DFT (PBEsol) run on α-cristobalite SiO2(101) with 4.9 single silanols per nm², band of the bend of CH bonded to two C and Ru (mixed with the Si-O stretch of OH bonded to Ru and Si; the 5th highest in wavenumber of 5 such; 6 modes per cell) at the reacting site after the step O-H* + RuCp2 → O-Ru(C5H5)* + CpH, 1.6 nm² cell (remark: not checked against measurements; the product may have lower forms) finished: infrared intensity (per cell, field normal to the surface) = 29 km/mol